Computed values

With r²SCAN+rVV10, we obtain for the etch step (*O)3SiF + H(g) → (*O)2SiF• + *OH (H• breaking the Si-O back bond, from the O side) on fluorine-covered α-cristobalite SiO2(101) at 4.9 F atoms/nm² (simulation cell of 1.63 nm²) a highest occupied level of the slab (before the step, relative to vacuum) of -9.39 eV, a lowest unoccupied level of the slab (before the step, relative to vacuum) of -2.33 eV and a change in the cell's outward dipole (at the transition state, from the surface before the step) of 0.04 e Å.